First-principles data

HSE06 gives a ZnCaOS(11-20) slab in P63mc (film thickness 3.7 Å) a surface energy σ of 0.64 J m⁻².
r2SCAN predicts that Nb substituting for W (next to 3 Ge and 7 Si) in W3GeSi5 in Fmm2 (16.7% Nb) has an electronic DOS in a window of about ±0.4 eV centered on the Fermi energy of 0.204 states/eV per atom.
N12 gives a SnCs2Cl4Br2(100) slab in I4/mmm (film thickness 11.3 Å) an ionisation energy of 6.68 eV.
r2SCAN gives ordered Sn0.25Ge0.625Si0.125 in Cm an electronic DOS in a window of about ±0.4 eV centered on the Fermi energy of 0.042 states/eV per atom.
PBEsol gives intermetallic Pt3Cu4Pb in P-1 an electronic DOS in a window of about ±0.4 eV centered on the Fermi energy of 0.357 states/eV per atom.
r2SCAN gives K substituting for Rb in rubidium barium rhodium fluoride (RbBaRhF6) in F-43m (1/4 substitution) a calculated width of the largest electronic gap close to E_F of 2.767 eV and a calculated E_LUMO − E_HOMO of 2.767 eV.
r2SCAN+D3(BJ) predicts that Pb substituting for vanadium (site 2 of 2) in vanadium titanium molybdenum sulfide (V2TiMoS8) in Pmm2 (1/4 substitution) has an electronic DOS in a window of about ±0.4 eV centered on the Fermi energy of 0.424 states/eV per atom, a spin polarization P close to the Fermi level of 30.22 %, a net magnetic moment of the simulation cell (spin only) of 2.998 μB and a maximum site-projected spin moment of 1.069 μB.
HSE06 gives the (001) surface of Ni8Al in I4/mmm (7.0 Å film) (remark: doubtful: the cells may be in different spin or electronic states, so their differences needn't come from the stated change) an electronic DOS in a window of about ±0.2 eV centered on the Fermi energy of 0.171 states/eV per atom, a spin polarization P close to the Fermi level of 28.65 % and a maximum site-projected spin moment of 0.993 μB.
r2SCAN+SOC gives an intermetallic Y3RhGa3Sn2(10-10) slab in P-62m (film thickness 6.2 Å) a workfunction of 3.65 eV.
r2SCAN predicts that Ni substituting for Zn in chalcopyrite-type ZnSiP2 (1/8 substitution) has a unit-cell edge length a of 5.361 angstrom, a cell parameter along the c axis of 10.39 angstrom, an average distance from the dopant site to its 4 nearest neighbors of 2.250 angstrom and a per-atom volume change ΔV/V_0 of -1.091 %.
HISS gives the (001) surface of Hf2CoNi6 in C2/m (17.8 Å film) (remark: doubtful) a workfunction of 4.66 eV.
r2SCAN predicts that Ca substituting for La (next to 8 La, 2 Ru and 2 Sn) in intermetallic La4RuSn in C2/c (1/16 substitution) (remark: doubtful: the cells may differ in a second way, such as a distortion that only some of them made, so their differences needn't come from the stated change) has a unit-cell edge length a of 9.092 angstrom, a lattice parameter b of 14.48 angstrom, a cell parameter along the c axis of 6.395 angstrom and a per-atom volume change ΔV/V_0 of -0.044 %.